DFT results

| Crystal | System | Functional | Remark | O K-edge onset energy (σ = 0.25 Mb) [eV] | Center of gravity of the O K-edge absorption from 528 to 548 eV [eV] | Energy of the 1st of 4 peaks in the oxygen K-edge X-ray absorption spectrum [eV] | O K-edge XAS peak position (peak 2 of 4) [eV] | O K-edge absorption peak energy (3rd of 4 peaks) [eV] | Position of the 4th of 4 absorption peaks at the O K edge [eV] |
|---|---|---|---|---|---|---|---|---|---|
| amorphous InGaZnO4 | O atom (neighbours Ga at 1.85 Å (which has 4 O), Zn at 2.01 Å (4 O), Ga at 2.09 Å (5 O), Zn at 2.21 Å (5 O); 3.75 Å from the defect) at an O vacancy (charge 0; the missing O was bonded to 2 In and 1 Zn; nearest metals In at 1.8 Å, In at 1.8 Å, Zn at 2.9 Å, Zn at 3.4 Å and Ga at 3.6 Å), 1 eV broadening, energy scale calibrated to ZnO's measured peak | r2SCAN with a full core hole | such values missed their lab check; a learned potential made the glass | 532.12 | 538.71 | 534.4 | 537.0 | 538.5 | 547.2 |